NH4Fe(HCO2)Cl2 (C2/c)
functional: r2SCAN+U+rVV10
nearest neighbours (N–H): 1.03 Å
nearest neighbours (H–C): 1.10 Å
nearest neighbours (C–O): 1.26 Å
nearest neighbours (Fe–O): 2.08 Å
nearest neighbours (H–Cl): 2.40 Å

VO2 (P4/ncc)
functional: r2SCAN+U
mean on site force constant (V): 442 N/m
mean on site force constant (O): 233 N/m